DFT results

With DFT-r2SCAN, we obtain for Be dopant on the Ga sublattice at the As-core Lomer dislocation (pure edge) in gallium arsenide (GaAs) [No. 216] (Burgers vector 1/2⟨110⟩, line along ⟨110⟩, glide plane (001), core structure: 5/7 ring, one defect per 16.0 Å of line) (remark: the crystal between the cell's cores is strongly sheared) a dNN(Be) at the dislocation core, q = -1 of 2.16 angstrom, a Löwdin charge on Be at the dislocation core in charge state -1 of 1.38 e, a distance of the lowest-energy site from the dislocation core centre, charge state -1 of 3.3 angstrom and a Voronoi excess volume, before segregation, of its most favourable core site at charge -1 of -6.4 %.

Calculations on Be substituting for Al at the Sb core of a 30° Shockley partial in aluminum antimonide (AlSb) [No. 216] (Burgers vector 1/6⟨112⟩, line along ⟨110⟩, glide plane (111), core structure: glide set, with its core atoms paired along the line, one defect per 17.5 Å of line) with DFT-r2SCAN yield a dNN(Be) at the dislocation core, q = -1 of 2.44 angstrom, a Löwdin charge on Be at the dislocation core in charge state -1 of 1.30 e, a distance of the lowest-energy site from the dislocation core centre, charge state -1 of 2.3 angstrom and a Voronoi excess volume, before segregation, of its most favourable core site at charge -1 of -0.9 %.

Calculations on Be_Ga at an (a+c)-type threading mixed dislocation in gallium nitride (GaN) [No. 186] (Burgers vector 1/3⟨11-23⟩, line along [0001], glide plane (1-100), lowest core structure found, one defect per 10.4 Å of line) with DFT-r2SCAN yield a dNN(Be), bulk, q = -1 of 1.83 angstrom and a Löwdin charge of Be in the bulk, charge state -1 of 1.56 e.